Calculated properties

At the r²SCAN level, triclinic Rb2Na4P6O18·6H2O (space group P-1) shows a second-order elastic constant C44 of 17.8 GPa, a second-order elastic constant C55 of 15.0 GPa, a second-order elastic constant C66 of 16.6 GPa, a second-order elastic constant C14 of -6.0 GPa, a second-order elastic constant C15 of -1.7 GPa and a second-order elastic constant C16 of 6.9 GPa.